Simulation summary

Calculations on tetragonal Sn5Cd3O8 (space group P4mm, no. 99) with DFT-LDA yield a DOS within ~0.4 eV of EF of 0.273 states/eV per atom. Calculations on monoclinic Mn3Cd3O8 (space group C2/m, no. 12) (+1.5% uniaxial strain parallel to [010]) with DFT (PBEsol) (remark: doubtful) yield a DOS within ~0.4 eV of EF of 0.259 states/eV per atom and a near-EF spin polarization of 10.85 %.